DFT results

transition-state theory on r2SCAN+rVV10 gives the ligand transfer F* + AlCl(CH3)2 → Cl* + AlF(CH3)2, which hands Cl to a top Al atom (originally bonded to 3 O and 3 F; already with 2 Cl in place of as many F) on fluorinated alpha-Al2O3(0001), 15.3 F/nm² (1.37 nm² cell) (remark: this method missed its lab check on barriers; a lower path may exist; a surface atom is also pulled from its site; the products lie above the transition state) a common logarithm of the reaction frequency per free site in s⁻¹ at 150 °C, gas supplied at 1 Torr of -14.4, a common logarithm of the reaction frequency per free site in s⁻¹ at 250 °C, gas supplied at 1 Torr of -11.7, a common logarithm of the reaction frequency per free site in s⁻¹ at 350 °C, gas supplied at 1 Torr of -9.8, a log10 of the rate coefficient in s⁻¹ for crossing the activation barrier from the adsorbed state, 150 °C of -6.3, a log10 of the rate coefficient in s⁻¹ for crossing the activation barrier from the adsorbed state, 250 °C of -2.8 and a log10 of the rate coefficient in s⁻¹ for crossing the activation barrier from the adsorbed state, 350 °C of -0.4.
CCSD(T)//ωB97X-D3(BJ) predicts that gaseous SnCl2I (name: dichloroiodotin) (remark: not checked against measurements) has a vertical IP of 8.98 eV, an adiabatic ionization energy of 8.24 eV and an adiabatic electron affinity (AEA) of 4.04 eV.